Computed values

ThPdPb intermetallic (#216), substitutional iridium on the palladium site (IrPd), 1/8 substitution by DFT-PBEsol -> theoretical largest eigenvalue gap in the neighborhood of the Fermi level 0.272 eV, theoretical E_LUMO − E_HOMO 0.000 eV
TaRuB (Pmma), neutral Ta vacancy (11-fold site), 36-atom cell by DFT-r2SCAN -> average displacement of first-nearest-neighbor atoms away from the defect site -0.007 Å, maximum change in position of a host atom 0.054 Å
MnAu3 intermetallic, (0001) slab, ~9 Å thick, outermost Au replaced by Pt by DFT-PBEsol -> net magnetization 1.09 μ_B/atom
La2MnReIn10 intermetallic (#139) by rMS-RPBEl (remark: doubtful: it includes the strain energy of another functional's geometry) -> mixing enthalpy with respect to P4/mmm LaMnIn5 and P4/mmm LaReIn5 -5.572 meV/atom
HfZrCS (#187), substitutional nitrogen on the carbon site (NC), 1/8 substitution by DFT-r2SCAN -> average DOS within approximately ±0.4 eV of the Fermi level 0.240 states/eV per atom
VPO4F (P-1), neutral P-on-V antisite (site 2 of 2), 28-atom cell by r2SCAN+rVV10 -> total spin magnetic moment of the cell 4 μ_B, largest atomic spin magnetic moment 1.194 μ_B
Fe2Co3Pt4 intermetallic (#12), (001) surface plane, 7.5 Å slab by CHGNet 0.3.0 (machine-learned potential) -> surface energy γ 1.29 J/m²
La3Pt4Ge4 (Immm), neutral Ge vacancy (5-fold site), 33-atom cell by DFT-r2SCAN -> average displacement of first-nearest-neighbor atoms away from the defect site -0.096 Å, maximum change in position of a host atom 0.334 Å